First-principles data

When the (001) surface of YNi2Zn [Pmma] (6.5 Å film) is calculated with HSE06, the N(E) within ~0.2 eV of EF is 0.377 states/eV per atom.
When TaNb2Mo5C8 [Pm] is calculated with HSE06, the N(E) within ~0.4 eV of EF is 0.383 states/eV per atom.
We ran PET-MAD-S 1.6 (machine-learned potential) on a Nb-for-Ti substitution in Ti2In5 [P4/mbm, tetragonal] (1-in-8 replacement) and found that its substitutional energy is 0.2 eV.
We ran HISS on an ordered Ga0.25Al0.75As0.75Sb0.25(11-20) slab [P3m1, trigonal] (4.1 Å thick film) and found that its theoretical direct band gap is 2.817 eV.
We ran GFN1-xTB (tight binding) on ordered AlP0.5As0.5 [R-3m, rhombohedral] and found that its C44 is 54.52 GPa and its Poisson's ratio (Voigt–Reuss–Hill average) is 0.313.
When Ta2AgAl3 [P6_3/mmc, hexagonal] is calculated with PBEsol (remark: without LO-TO splitting), the maximum zone-center phonon frequency (no LO-TO splitting) is 527 cm⁻¹.
We ran r²SCAN-L on MgSn2 [C2/m] and found that its N(E) within ~0.2 eV of EF is 0.432 states/eV per atom.
When a P-for-Ga substitution in SC16 gallium arsenide (1-in-16 replacement) is calculated with r2SCAN, the substitutional energy is 1.6 eV.
We ran HSE12s on the (100) surface of TiSiC2 [P-4m2] (14.3 Å film) and found that its conduction band minimum below the vacuum level is 3.6 eV.
When In substituting for Au in A15 V3Au [Pm-3n] (1 in 8) is calculated with r2SCAN, the substitutional energy is 0.5 eV.
When an AlCu(010) slab [P2_1/m, monoclinic] (10.0 Å thick film) is calculated with HSE06 (remark: doubtful: it includes the strain energy of another functional's geometry), the γ_surf is 1.3 J/m².
We ran HSE12s+SOC on a CaAl2Si2-type BaMg2As2(11-20) slab [P-3m1, trigonal] (8.9 Å thick film) and found that its theoretical VBM–CBM gap is 1.8 eV.